In solute atom at the [1-10]-axis Σ3 symmetric tilt CSL boundary on the (111) plane of bcc Mo, 0.69 nm² per solute atom; r2SCAN meta-GGA (remark: this method missed its lab check); lowest segregation energy, referenced to a substitutional site in bulk Mo (negative values favour segregation) -1.17 eV